Calculated properties

LuScMn₂Fe₂C₄ (space group C2, #5) by HSE06 -> theoretical band gap Eg 0.00 eV
Pd₈SbSe₂ (space group C2/m, #12), (100) face, film thickness 7.0 Å by GGA-PBEsol -> E_vac − EF 4.74 eV
Ag₂AlAsS₄ (space group P1, #1) by DSH -> theoretical largest energy gap near the Fermi level 2.053 eV, theoretical HOMO-LUMO gap 2.053 eV
LaScGeO₅ (space group C2/c, #15) by MACE-MPA-0+D3(BJ) (machine-learned potential) -> E_form -3.11 eV/atom
MnFe₃Co (space group Imm2, #44), (010) face, film thickness 5.2 Å by GGA-PBEsol -> magnetic moment per atom 2.44 μ_B/atom
Sn₅PbSe₈ (space group C2/m, #12) by r2SCAN+rVV10 -> average DOS within approximately ±0.4 eV of the Fermi level 0.440 states/eV per atom
Sn6SiO8 (space group I-4m2), Zn substituting for Sn, 1 in 12 by PBE0 -> theoretical largest energy gap near the Fermi level 2.659 eV, theoretical HOMO-LUMO gap 2.659 eV
D022-TiNi₃, (100) face, film thickness 7.1 Å by MEAM (force field) -> surface formation energy 2.34 J m⁻²
Ti₃NiAgAl (space group I4/mmm, #139) by r2SCAN+rVV10 -> atomic volume 15.3 Å³ per atom
Sc4SeS3 (space group Pm-3m), neutral Se vacancy, 32-atom cell by GGA-PBEsol -> average DOS within approximately ±0.4 eV of the Fermi level 0.572 states/eV per atom
AgInGeS4 (space group I-4), Se substituting for S, 1 in 20 by r2SCAN+D3(BJ)-ATM (remark: doubtful: it includes the strain energy of another functional's geometry) -> substitution energy 0.26 eV
PdAuSb₂, (10-10) surface slab, thickness ≈ 15 Å, Sn substituted for the outermost Sb by TASK -> E_vac − EF 4.05 eV